We ran GGA-PBE on Mg1 O3 Zn2 (Imm2) ([010] axis strained uniaxially by -1%) and found that its d_max from Mg to its first coordination shell is 1.983 Å and its mean lateral strain ε_lat is 0.342 %.